Simulation summary

At the DFT (PBEsol) level, Na<sub>3</sub>AlGa<sub>2</sub>O<sub>6</sub> in C2/m, no. 12 shows a volume of 10.0 Å^3/atom.
According to SevenNet-l3i5 (machine-learned potential), CaInMnF<sub>6</sub> in P312, no. 149 (remark: doubtful: it relaxed to a cell whose proportions differ from the given one's by over 8%) has a volume of 15.9 Å^3/atom.